At the r2SCAN+rVV10 level, HCl on amorphous Al₂O₃ (7.2 F per nm²) (adsorbed without dissociation, 0.90/nm²) (remark: one small patch, and a learned potential made the glass; the surface is metastable, as it has a lower form; a bond of the surface opens) shows a deformation energy of the surface of 0.58 eV, a deformation energy of the adsorbate of 0.09 eV, an adsorbate-slab interaction energy, excluding deformation energies of -1.35 eV, a non-local van der Waals contribution to the adsorption energy of -0.11 eV, an adsorption-induced change in zero-point energy of 0.06 eV and a highest harmonic wavenumber of the adsorbate of 2026 cm-1. At the HSE06 (partly with r2SCAN force constants) + T-matrix and Boltzmann transport level, the Alᵢ defect in zinc-blende boron phosphide (1E20 defects/cc, defect charge +3, free-carrier scattering off) (remark: the same calculation in r2SCAN missed its lab check on dopants that give free carriers; from a small supercell, whose images affect the defect strongly) shows a lattice thermal conductivity (T = 300 K, boundary mean free path Λb = 20 nm) of 26.5 W/m·K, a lattice thermal conductivity (T = 300 K, boundary mean free path Λb = 100 nm) of 61.2 W/m·K and a lattice thermal conductivity (T = 300 K, boundary mean free path Λb = 1000 nm) of 132 W/m·K. At the DFT (PBEsol) level, Mo (space group Im-3m) (in uniaxial strain normal to (100), lateral lattice held) (remark: past the first instability in r2SCAN) shows a true stress at 12% tensile strain of 39.1 GPa, a true stress at 15% tensile strain of 43.3 GPa, a true stress at 18% tensile strain of 45.4 GPa, a true stress at 21% tensile strain of 46.2 GPa, a true stress at 24% tensile strain of 46.5 GPa and a true stress at 27% tensile strain of 46.5 GPa. At the DFT (r2SCAN) level, an extra H atom in amorphous Ti35Si22N43 (in one cell, at the most stable site, with nearby atoms Ti 1.82, Ti 1.90, Ti 2.07 Å away) (remark: a learned potential made the glass) shows a net Bader charge of the hydrogen atom of -0.58 e, an approximate partial volume of H of 1.1 Å³, a change in the cell's magnetic moment on adding H of 0.07 μB and a max. displacement u_max of the host atoms (reached by Ti) of 0.07 Å. According to r2SCAN+rVV10, an anatase-type TiO₂–HfO₂ superlattice with (100) stacking (P21/m symmetry, alternating blocks of 1 and 1 cation planes, mechanically free) (remark: not checked against measurements) has an effective coordination number of Ti of 5.7, a maximum displacement of titanium atoms from their ideal sites of 0.17 Å and a maximum displacement of oxygen atoms from their ideal sites of 0.25 Å. At the DFT (r2SCAN) level, regular network O atom close to the interface of amorphous HfO₂ on amorphous InGaZnO₄ (6.4 Å into the amorphous InGaZnO4 from interface 1, total charge +1, reaction: O-H → H on another O, sought towards the channel's middle) (remark: one path at one site in one model; the start is hardly a minimum; only H's modes are counted, with one too many at the saddle; not checked against measurements) shows a zero-point energy of the transition state minus that of the reactant state, with hydrogen of -0.087 eV, a ZPE correction to the forward barrier (D) of -0.062 eV, a ΔE_ZPE,rev (H) of -0.101 eV, a ΔE_ZPE,rev (D) of -0.071 eV, a zero-point energy of the products minus that of the reactants, with hydrogen of 0.014 eV and a ΔE_ZPE (reaction, D) of 0.010 eV. Experiment gives Pd2Si (P-62m) a work function of 5.1 eV. According to optB88-vdW//rev-vdW-DF2, the (20-21) surface of Pd2Si (space group P-62m) (outer planes as cut: Pd/Pd2Si/Si/Pd at depths of 0.0/0.1/0.4/0.5 Å) (remark: not checked against measurements) has a workfunction of 5.0 eV. According to PBE0-D3(BJ)//ωB97X-D3(BJ), the product complex of the gas-phase ligand exchange RhF6 + Al(CH3)2Cl → RhClF5 + Al(CH3)2F (quartet) (remark: not checked against measurements) has a ΔH_298 with respect to the isolated reactants of -422.0 kJ/mol. At the r2SCAN+rVV10 with HSE06 band edges level, Sb on Ge's site in cristobalite-like GeSe2 (space group I-42d) (in the growth that favours it most, with chemical potentials relative to the elements of -0.71 eV for Sb and -0.89 eV for Ge) (remark: not checked against measurements) shows a defect formation energy of the +1 charge state for EF at the valence band edge of 0.03 eV, a defect formation energy of the 0 charge state for EF at the valence band edge of 1.08 eV, a defect formation energy of the -1 charge state for EF at the valence band edge of 2.21 eV and a defect formation energy at mid-gap of 1.02 eV. At the ωB97M-V//ωB97X-D3(BJ) level, gaseous Mg(CF3)Cl (name: chloro(trifluoromethyl)magnesium) (remark: not checked against measurements) shows a vertical IE of 11.08 eV, an adiabatic ionization potential of 10.01 eV, an E(neutral) − E(anion) with both at the neutral equilibrium geometry of 0.38 eV, an adiabatic electron affinity (EA_a) of 1.11 eV and a first VDE of the corresponding monoanion of 1.83 eV. At the LAK on r2SCAN geometries level, an In atom (neighbours O at 2.06, 2.10, 2.20 and 2.28 Å; H at 1.80 Å; nearest metal Zn at 2.97 Å; 1.8 Å from the defect) at an O vacancy holding one H (charge +1; as H on metal; the missing O was bonded to 2 In and 2 Zn; nearest metals Zn at 2.0 Å, In at 2.3 Å, Zn at 2.4 Å, In at 2.5 Å and Zn at 2.9 Å) in a-InGaZnO (In:Ga:Zn = 5:1:6) (remark: such values missed their lab check, which had only other elements; a learned potential made the glass) shows a ¹¹⁵In NQCC (C_Q) of -221 MHz and an asymmetry parameter η of the electric field gradient tensor of 0.42. According to scalar-relativistic MP2, an isolated pair of neutral F and Ru atoms (lowest electronic state found, head-on collision, by centre-of-mass energy) (remark: not checked against measurements) has a minimum interatomic separation R_min in a collision at 1 eV of 1.412 Å, a minimum interatomic separation R_min in a collision at 3 eV of 1.362 Å, a minimum interatomic separation R_min in a collision at 10 eV of 1.248 Å, a minimum interatomic separation R_min in a collision at 30 eV of 1.080 Å, a minimum interatomic separation R_min in a collision at 100 eV of 0.853 Å and a minimum interatomic separation R_min in a collision at 300 eV of 0.657 Å.